Computed values

When the gas-phase abstraction Ti(N(CH3)2)2Cl2 + O → Ti(CH3NCH2)(N(CH3)2)Cl2 + OH is calculated with ωB97X-D3(BJ), the q_Ti (Hirshfeld, product 1) is 0.38 e, the newly formed O–H bond distance in product 2 is 0.98 Å, the Mayer bond order (MBO) of the newly formed O–H bond in the second product is 0.99 and the Hirshfeld charge of the oxygen atom in the second product is -0.17 e.